DFT results

low-cristobalite SiO2(101) with 4.9 F per nm², ligand transfer F* + B(CH3)3 → CH3* + BF(CH3)2, which hands CH3 to a top Si atom (originally bonded to 3 O and 1 F), 1.63 nm² cell by r2SCAN+rVV10 (remark: this method missed its lab check on barriers) -> activation barrier (from the adsorbed state) 1.82 eV, transition-state energy (relative to the separated reactants) 1.50 eV, reverse barrier (from the adsorbed products) 2.08 eV, overall barrier (largest rise from any state to a later one, desorption included) 1.82 eV